First-principles data

We ran LDA on TiS<sub>2</sub> (R3m, rhombohedral) and found that its DOS near E<sub>F</sub> (about ±0.2 eV) is 0.659 states/eV per atom and its mean Fermi velocity ⟨v<sub>F</sub>⟩ is 1.838 10⁵ m/s.

When MgTa<sub>2</sub>O<sub>6</sub> (P4<sub>2</sub>/mnm, tetragonal) (+1.5% equibiaxial strain in (001)) is calculated with r²SCAN, the energy difference ΔE with respect to the unstrained lattice is 5.595 meV atom⁻¹ and the average in-plane stress (tensile positive) is 5.145 GPa.